DFT results

compound & symmetry & case & functional & lowest optical phonon at Γ (negative if imaginary) by a learned potential [cm⁻¹] & highest phonon at Γ without the LO shift by a learned potential [cm⁻¹] & lowest phonon among the waves that double the cell (negative if imaginary) by a learned potential [cm⁻¹] & most imaginary phonon (negative, or 0 if there is none) by a learned potential [cm⁻¹] & top of the phonon spectrum by a learned potential [cm⁻¹] & mean phonon frequency by a learned potential [cm⁻¹] \\
\hline
Na$_2$Nb$_3$Tc$_3$Te$_6$ & P$\bar{6}$ & element: Na & a learned potential, harmonic, on a structure that the potential relaxed and DFT didn't & 43 & 278 & 22 & 0 & 281 & 150 \\
Cs$_2$TlSrBr$_5$ & Cmc2$_1$ & - & PET-MAD, harmonic (on a structure that the potential relaxed and DFT didn't) & 14 & 168 & 7 & 0 & 178 & 68 \\